{"formula": "GaAl3As2Sb2", "sg": "P3m1, No. 156", "xc": "PET-OMAD-S (machine-learned potential)", "second-order elastic constant C44 [GPa]": 25.25, "Voigt-Reuss-Hill Poisson ratio ν_VRH": 0.278, "estimated Vickers hardness (empirical correlation) [GPa]": 4.373, "longitudinal wave velocity of the polycrystalline aggregate [km/s]": 4.649, "polycrystalline transverse sound velocity [km/s]": 2.577, "elastic Debye temperature θD [K]": 288.9}
{"formula": "t-HfO2", "xc": "PBEsol", "second-order elastic constant C44 [GPa]": 30.18, "Voigt-Reuss-Hill Poisson ratio ν_VRH": 0.333, "observed": "HfO2 (phase not stated): Poisson's ratio 0.2"}
{"formula": "Cs2NiPdC4N4Br2", "sg": "I4/mmm", "xc": "r2SCAN", "second-order elastic constant C44 [GPa]": 2.44, "largest atomic spin magnetic moment [Bohr magnetons]": 1.596, "mixing enthalpy with respect to I4/mmm CsNiC2N2Br and I4/mmm CsPdC2N2Br [meV per atom]": -41.59, "Voigt-Reuss-Hill Poisson ratio ν_VRH": 0.342}
{"formula": "RuRh2Pt", "sg": "I4/mmm", "xc": "PET-OMat-S (machine-learned potential)", "second-order elastic constant C44 [GPa]": 175.9, "Voigt-Reuss-Hill Poisson ratio ν_VRH": 0.263, "longitudinal wave velocity of the polycrystalline aggregate [km/s]": 5.602, "polycrystalline transverse sound velocity [km/s]": 3.177, "elastic Debye temperature θD [K]": 433.0}
{"formula": "InNiF6", "sg": "R-3, No. 148", "xc": "MACE-MPA-0 (machine-learned potential)", "second-order elastic constant C44 [GPa]": 39.83, "Voigt-Reuss-Hill Poisson ratio ν_VRH": 0.059, "longitudinal wave velocity of the polycrystalline aggregate [km/s]": 4.009, "polycrystalline transverse sound velocity [km/s]": 2.744, "elastic Debye temperature θD [K]": 367.6}
{"formula": "Mg2PbS3", "sg": "P-3m1, No. 164", "xc": "PET-OMat-S (machine-learned potential)", "second-order elastic constant C44 [GPa]": 44.06, "Voigt-Reuss-Hill Poisson ratio ν_VRH": 0.244, "longitudinal wave velocity of the polycrystalline aggregate [km/s]": 5.030, "polycrystalline transverse sound velocity [km/s]": 2.925, "elastic Debye temperature θD [K]": 351.4}
{"formula": "PdNi5", "sg": "P-6m2, No. 187", "xc": "EAM (force field)", "second-order elastic constant C44 [GPa]": 46.44, "Voigt-Reuss-Hill Poisson ratio ν_VRH": 0.320, "longitudinal wave velocity of the polycrystalline aggregate [km/s]": 4.960, "polycrystalline transverse sound velocity [km/s]": 2.550, "elastic Debye temperature θD [K]": 373.9}
{"formula": "Sc4PdNi3", "sg": "R-3m, No. 166", "xc": "PET-OMat-S (machine-learned potential)", "second-order elastic constant C44 [GPa]": 33.72, "Voigt-Reuss-Hill Poisson ratio ν_VRH": 0.345, "longitudinal wave velocity of the polycrystalline aggregate [km/s]": 5.147, "polycrystalline transverse sound velocity [km/s]": 2.504, "elastic Debye temperature θD [K]": 329.1}
{"formula": "In3AlAs2Sb2", "sg": "P3m1", "xc": "PBEsol", "second-order elastic constant C44 [GPa]": 18.79, "Voigt-Reuss-Hill Poisson ratio ν_VRH": 0.307, "estimated Vickers hardness (empirical correlation) [GPa]": 3.354, "longitudinal wave velocity of the polycrystalline aggregate [km/s]": 3.876, "polycrystalline transverse sound velocity [km/s]": 2.045, "elastic Debye temperature θD [K]": 219.3}
{"formula": "Ti6Al2O", "sg": "P-3m1", "xc": "SevenNet-0 (machine-learned potential)", "remark": "doubtful: the cell is unstable against strain in DFT", "second-order elastic constant C44 [GPa]": 35.40, "Voigt-Reuss-Hill Poisson ratio ν_VRH": 0.365, "longitudinal wave velocity of the polycrystalline aggregate [km/s]": 6.545, "polycrystalline transverse sound velocity [km/s]": 3.019, "elastic Debye temperature θD [K]": 409.6}
{"formula": "LiBrF4", "sg": "I-4", "xc": "SevenNet-l3i5 (machine-learned potential)", "second-order elastic constant C44 [GPa]": 1.78, "Voigt-Reuss-Hill Poisson ratio ν_VRH": 0.162}
{"formula": "SrCa8Bi6", "sg": "R-3, No. 148", "xc": "PET-OMAD-S (machine-learned potential)", "second-order elastic constant C44 [GPa]": 22.92, "Voigt-Reuss-Hill Poisson ratio ν_VRH": 0.294, "longitudinal wave velocity of the polycrystalline aggregate [km/s]": 2.942, "polycrystalline transverse sound velocity [km/s]": 1.588, "elastic Debye temperature θD [K]": 161.9}